{"compound": "LaNbO4", "space_group": "#13", "method": "DFT-r2SCAN", "average QTAIM atomic volume of La [Å3]": 17.5, "average QTAIM atomic volume of Nb [Å3]": 9.7, "average QTAIM atomic volume of O [Å3]": 13.9}
{"compound": "Y4Mg3Rh2", "space_group": "P2/m", "method": "DFT-r2SCAN", "E_form [eV per atom]": -0.46}